Q: What does PBE0-D3(BJ) on r2SCAN+rVV10 geometries give for the reaction Si-N + HF → Si-F + H-N of one molecule with one Si-N bond in amorphous phase of Si$_2$N$_2$O (at one 1.75 Å bond picked as typical, with the attacked Si bonded to 2 O and 2 N, and the leaving N to 3 Si at angles of 131° and 132° to the bond) (remark: a learned potential made the glass)?
A: The theoretical zone-centre energy gap of the cell prior to the molecule's arrival is 5.91 eV, the theoretical cell bandgap at the Γ point with the molecule adjacent, prior to reaction is 5.85 eV, the theoretical transition-state band gap at Γ is 5.84 eV and the theoretical E$_g$(Γ) of the product cell is 5.96 eV.

Q: What does r2SCAN+rVV10 give for the reaction Si-C + H2 → Si-H + H-C of one molecule with one Si-C bond in amorphous Si-O-C network in which 9% of the atoms are C and none are H (model stoichiometry Si$_{42}$C$_{10}$O$_{64}$) (at one 1.89 Å bond picked as typical, with the attacked Si bonded to 2 O and 2 C, and the leaving C to 4 Si at angles of 84°, 103° and 112° to the bond) (remark: the glass is a bond-switching model)?
A: The theoretical zone-centre energy gap of the cell prior to the molecule's arrival is 5.29 eV, the theoretical cell bandgap at the Γ point with the molecule adjacent, prior to reaction is 5.28 eV, the theoretical transition-state band gap at Γ is 4.40 eV and the theoretical E$_g$(Γ) of the product cell is 5.25 eV.